Simulation summary

Task: estimate the r2SCAN result for Cd2ZnPbSSe3 [Pm] (remark: doubtful: the cell and its end members may not have kept one structure).
Answer: energy of mixing from PbCd3SSe3 and PbZn3SSe3 in the Pmm2 structure -2.872 meV/atom